Calculations on a (1 1 0)-oriented surface of tetragonal ZrNbO<sub>4</sub> (space group #109) (9.6 Å slab) with DFT-r2SCAN yield an average nearest-neighbor distance ⟨d<sub>NN</sub>⟩ of 1.956 Å, a geometric slab thickness excluding atomic radii of 9.303 Å and a shortest interatomic distance of 1.864 Å.
Calculations on a (1 0 0)-oriented surface of monoclinic Sr<sub>2</sub>Pt<sub>2</sub>In (space group #15) (9.9 Å slab) with DFT-r2SCAN yield an average nearest-neighbor distance ⟨d<sub>NN</sub>⟩ of 2.838 Å, a geometric slab thickness excluding atomic radii of 8.405 Å and a shortest interatomic distance of 2.657 Å.
With r2SCAN+D3(BJ), we obtain for a freestanding sheet of HfTiSnS6 (hafnium titanium tin sulfide) (space group Cm) (layer count 1) an average nearest-neighbor distance ⟨d<sub>NN</sub>⟩ of 2.468 Å, a vertical height h between the lowest and highest atoms of 3.031 Å, a lattice parameter a of 3.577 Å and a lattice constant b of 18.70 Å.
With HSE06+D3, we obtain for a sheet of Hf2SnS6 (space group P-31m) (3 layers) an average nearest-neighbor distance ⟨d<sub>NN</sub>⟩ of 2.545 Å, a vertical height h between the lowest and highest atoms of 15.17 Å and an average layer-to-layer distance of 6.137 Å.
Calculations on the (001) surface of Ba2MoO4 (space group I4/mmm) (13.5 Å film) with DFT-r2SCAN yield an average nearest-neighbor distance ⟨d<sub>NN</sub>⟩ of 2.238 Å, a geometric slab thickness excluding atomic radii of 10.95 Å and a shortest interatomic distance of 1.994 Å.
Calculations on the (001) surface of MnPd10 (space group C2/m) (11.8 Å film) with DFT-PBEsol yield an average nearest-neighbor distance ⟨d<sub>NN</sub>⟩ of 2.662 Å, a geometric slab thickness excluding atomic radii of 10.89 Å and a shortest interatomic distance of 2.557 Å.
Calculations on a two-dimensional (2D) nanosheet of trigonal Ag<sub>2</sub>HfCl<sub>6</sub> (space group #162) (layer count 4) with HSE06+D3 yield an average nearest-neighbor distance ⟨d<sub>NN</sub>⟩ of 2.520 Å, a vertical height h between the lowest and highest atoms of 20.93 Å and an average layer-to-layer distance of 6.006 Å.
With DFT-HSE06, we obtain for a (1 0 0)-oriented surface of tetragonal Li<sub>2</sub>TlAsS<sub>4</sub> (space group #121) (9.9 Å slab) an average nearest-neighbor distance ⟨d<sub>NN</sub>⟩ of 2.371 Å, a geometric slab thickness excluding atomic radii of 9.036 Å and a shortest interatomic distance of 2.139 Å.